Computed values

[r2SCAN+rVV10] freestanding Hf₀.₅Zr₀.₅O₂ membrane with (001) faces and 6 cation layers, derived from the polar oIII polymorph (Pca2_1), polar axis along c, alternating Hf/Zr layers, substitution of 2 F for one O, 1 per face per 26 Å² cell, face polarity labels taken from the as-cut slab (remark: not checked against measurements): energy of the parent bulk crystal relative to the bulk monoclinic (P21/c) phase = 39.3 meV per cation
[PBEsol on r2SCAN+rVV10 geometries] unsupported (101) nanosheet comprising 8 cationic layers of orthorhombic Pbcn-ZrO₂, 3 adsorbed H₂O per face per 41 Å² surface unit cell, indices based on a 5.0 × 5.6 × 5.2 Å unit cell (remark: not checked against measurements): energy of the parent bulk crystal relative to the bulk monoclinic (P21/c) phase = 159.5 meV per cation
[r2SCAN+rVV10] unsupported 5-cation-layer HfO₂ (011) slab cleaved from the antipolar Pbca phase, bare slab, Miller indices for a 10.0 × 5.2 × 5.0 Å cell (remark: not checked against measurements): energy of the parent bulk crystal relative to the bulk monoclinic (P21/c) phase = 24.0 meV per cation